{"formula": "ScPd4Pt", "sg": "Cmmm", "xc": "r²SCAN", "average Bader charge of Sc [e]": 1.69, "average Bader charge of Pd [e]": -0.24, "average Bader charge of Pt [e]": -0.75}
{"formula": "Cs5Se2I", "sg": "I4/mcm, tetragonal", "xc": "r2SCAN+rVV10", "average Bader charge of Cs [e]": 0.74, "average Bader charge of Se [e]": -1.44, "average Bader charge of I [e]": -0.83}
{"formula": "Cs2PuO2Br4", "sg": "P2_1/c, monoclinic", "xc": "r2SCAN+U", "average Bader charge of Cs [e]": 0.88, "average Bader charge of Pu [e]": 2.50, "average Bader charge of O [e]": -0.80, "average Bader charge of Br [e]": -0.66}
{"formula": "V6CoSn intermetallic", "sg": "Pm-3, cubic", "xc": "r²SCAN", "average Bader charge of V [e]": 0.43, "average Bader charge of Co [e]": -1.32, "average Bader charge of Sn [e]": -1.28}
{"formula": "C2H2F3NO", "sg": "P212121", "xc": "r2SCAN+rVV10", "average Bader charge of C [e]": 1.92, "average Bader charge of H [e]": 0.34, "average Bader charge of O [e]": -1.24, "average Bader charge of N [e]": -1.28, "average Bader charge of F [e]": -0.67}
{"formula": "SrCuScS3 (strontium copper scandium sulfide)", "sg": "C2/m, monoclinic", "xc": "r²SCAN", "average Bader charge of Sr [e]": 1.52, "average Bader charge of Cu [e]": 0.49, "average Bader charge of Sc [e]": 1.87, "average Bader charge of S [e]": -1.29}
{"formula": "MgHf3Zr2N6", "sg": "C2/m", "xc": "r²SCAN", "average Bader charge of Mg [e]": 1.73, "average Bader charge of Hf [e]": 2.18, "average Bader charge of Zr [e]": 1.91, "average Bader charge of N [e]": -2.01}
{"formula": "TlThSe2Cl", "sg": "P2_1/m, monoclinic", "xc": "r2SCAN+rVV10", "average Bader charge of Tl [e]": 0.65, "average Bader charge of Th [e]": 2.31, "average Bader charge of Se [e]": -1.13, "average Bader charge of Cl [e]": -0.70}
{"formula": "Sr3Fe2MoO9 (strontium iron molybdenum oxide)", "sg": "P-3m1, trigonal", "xc": "r2SCAN+U", "average Bader charge of Sr [e]": 1.64, "average Bader charge of Fe [e]": 1.91, "average Bader charge of Mo [e]": 2.90, "average Bader charge of O [e]": -1.29}
{"formula": "MgTaMn4 intermetallic", "sg": "F-43m, cubic", "xc": "r²SCAN", "average Bader charge of Mg [e]": 1.57, "average Bader charge of Ta [e]": 0.36, "average Bader charge of Mn [e]": -0.48}
{"formula": "Pd6BiSb", "sg": "Pmma", "xc": "r²SCAN", "average Bader charge of Pd [e]": -0.20, "average Bader charge of Bi [e]": 0.64, "average Bader charge of Sb [e]": 0.56}
{"formula": "Ti4N3 (titanium nitride)", "sg": "C2/m, monoclinic", "xc": "r²SCAN", "average Bader charge of Ti [e]": 1.40, "average Bader charge of N [e]": -1.87}
{"formula": "Y3O2N", "sg": "Pnma, orthorhombic", "xc": "r²SCAN", "average Bader charge of Y [e]": 1.76, "average Bader charge of O [e]": -1.59, "average Bader charge of N [e]": -2.10}
{"formula": "La4Cu2In5 intermetallic", "sg": "P2/m, monoclinic", "xc": "r²SCAN", "average Bader charge of La [e]": 1.30, "average Bader charge of Cu [e]": -0.89, "average Bader charge of In [e]": -0.69}
{"formula": "C26H24Cl6N2O2Pt", "sg": "P-1", "xc": "r2SCAN+rVV10", "average Bader charge of N [e]": -1.37, "average Bader charge of H [e]": 0.22, "average Bader charge of Pt [e]": 1.09, "average Bader charge of C [e]": 0.06, "average Bader charge of O [e]": -1.23, "average Bader charge of Cl [e]": -0.46}
{"formula": "C13H14Cl2N2Zn", "sg": "P21/m", "xc": "r2SCAN+rVV10", "average Bader charge of N [e]": -1.36, "average Bader charge of H [e]": 0.06, "average Bader charge of Zn [e]": 1.19, "average Bader charge of C [e]": 0.16, "average Bader charge of Cl [e]": -0.70}